DFT results

TaMo (Pm-3m) was studied in vdW-DF-cx, where its ΔE_f equals -0.19 eV atom⁻¹. Within MACE-MPA-0 (machine-learned potential), La2ScAlO6 (C2/m, no. 12) is found to have a ΔE_f of -3.56 eV atom⁻¹. Ga2Al3P2As3 (Imm2) was studied in PET-MAD-S 1.6 (machine-learned potential), where its ΔE_f equals -0.58 eV atom⁻¹. Within WC, BaNi2GeAs (C2/m, no. 12) (C2/m order with 44% unlike pairs) (remark: doubtful: it includes the strain energy of another functional's geometry) is found to have a ΔE_f of -0.59 eV atom⁻¹. Within PBEsol, YSc4N5 (C2/m) is found to have a ΔE_f of -2.02 eV atom⁻¹. Within PBE, BaFe2P4 (Fddd) is found to have a ΔE_f of -0.62 eV atom⁻¹. InGaS2 (P4/mmm, no. 123) was studied in RPBE, where its ΔE_f equals -0.39 eV atom⁻¹. TaW (P3m1) was studied in PBE (remark: doubtful: it includes the strain energy of another functional's geometry), where its ΔE_f equals 0.32 eV atom⁻¹.